Computed values

- Ru(EtCp)2 adsorbed on aminated monoclinic HfO2(001), with 3.8 bridging NH2 and 3.8 bridging OH per nm², associative (non-dissociative) adsorption at 0.95 nm⁻²: r2SCAN+rVV10 (remark: the surface is metastable, as it has a lower form) sum of the net atomic Bader charges over the adsorbate -0.01 e, adsorption-induced change in vacuum level, ΔE_vac -0.06 eV
- CH2N(CH2)CH2CH2N adsorbed on the Co/Si-terminated CoSi2(110) surface: rev-vdW-DF2 Bader net charge Q_ads -2.06 e, adsorbate-induced work function change, one adsorbate per 1.21 nm² -1.07 eV, wavenumber of the stiffest harmonic adsorbate mode 3077 cm^-1
- MoO adsorbed on Si-terminated Mo3Si(110) precovered with 11.8 O per nm², 1.35 nm² cell: rev-vdW-DF2 (remark: the surface itself rearranges; the layer rearranges into a higher form than its reference, and a lower one may exist; the layer has a lower arrangement that the search missed) Bader net charge Q_ads -0.67 e, work function shift upon adsorption -0.22 eV, wavenumber of the stiffest harmonic adsorbate mode 673 cm^-1
- HCOOH on Ru(0001) with 11.8 preadsorbed F atoms per nm², cell cross-section 1.02 nm^2: rev-vdW-DF2 Bader net charge Q_ads 0.17 e, work function shift upon adsorption -0.61 eV, wavenumber of the stiffest harmonic adsorbate mode 3044 cm^-1
- atomic N adsorbed on Al/Cu-terminated η2-CuAl(001) (axes b < c < a): rev-vdW-DF2 Bader net charge Q_ads -1.95 e, adsorbate-induced work function change, one adsorbate per 1.23 nm² 0.12 eV, wavenumber of the stiffest harmonic adsorbate mode 725 cm^-1
- Sc(cyclo[CCHCHCHCH])(Me-amd)Cp adsorbed on Sc/Si-terminated ScSi(010) (axes c < a < b), Me-amd: N,N'-dimethylacetamidinate: rev-vdW-DF2 (remark: an adsorbate's ring lies on the surface, and has nearly left its metal) Bader net charge Q_ads -1.32 e, adsorbate-induced work function change, one adsorbate per 1.6 nm² -0.05 eV, wavenumber of the stiffest harmonic adsorbate mode 3194 cm^-1
- IrCl3 adsorbed on Ir(111) precovered with 21.3 B per nm², 1.03 nm² cell: rev-vdW-DF2 (remark: the surface itself rearranges; it may split as it lands; the search may have missed a lower arrangement of the layer) Bader net charge Q_ads -1.68 e, work function shift upon adsorption 0.51 eV, wavenumber of the stiffest harmonic adsorbate mode 345 cm^-1
- Hf(NEtMe)4 adsorbed on fluorinated β-Ga2O3(010), with 2.9 terminal F and 8.7 bridging F per nm², associative (non-dissociative) adsorption at 0.49 nm⁻²: r2SCAN+rVV10 (remark: the surface is metastable, as it has a lower form; a bond of the surface opens) sum of the net atomic Bader charges over the adsorbate 0.58 e, adsorption-induced change in vacuum level, ΔE_vac -1.24 eV
- RhCl(PF3)2 on Rh(211) with 11.2 preadsorbed B atoms per nm², cell cross-section 1.78 nm^2: rev-vdW-DF2 (remark: the surface itself rearranges; a bond is so stretched that an adsorbate may be little more than its pieces; it may split as it lands) Bader net charge Q_ads -0.48 e, work function shift upon adsorption 0.22 eV, wavenumber of the stiffest harmonic adsorbate mode 826 cm^-1
- OH adsorbed on a fluorinated hexagonal La2O3(0001) surface carrying 15.0 F atoms per nm², associative (non-dissociative) adsorption at 0.83 nm⁻²: r2SCAN+rVV10 (remark: one of several forms of this termination; the surface is metastable, as it has a lower form; a bond of the surface opens) sum of the net atomic Bader charges over the adsorbate -0.72 e, adsorption-induced change in vacuum level, ΔE_vac -0.36 eV, absolute value of the Hirshfeld magnetic moment on the adsorbate 0.00 μ_B
- SiH2CH3 adsorbed on Ru/Si-terminated CsCl-type RuSi(110) precovered with 13.4 O per nm², cell cross-section 0.97 nm^2: rev-vdW-DF2 (remark: the surface itself rearranges; the layer rearranges into a lower form than its reference; the layer has a lower arrangement that the search missed; may include a further rebuilding of the surface) Bader net charge Q_ads 0.27 e, work function shift upon adsorption -0.08 eV, wavenumber of the stiffest harmonic adsorbate mode 3056 cm^-1
- CH4 at the α-quartz SiO2(0001) surface, F density 9.7 per nm², associative (non-dissociative) adsorption at 0.70 nm⁻²: r2SCAN+rVV10 sum of the net atomic Bader charges over the adsorbate 0.01 e, adsorption-induced change in vacuum level, ΔE_vac -0.04 eV